Calculated properties

Formula; Symmetry; Functional; Net moment [μB per atom]
TaMo2O6; P4_2nm; r²SCAN+U; 0.00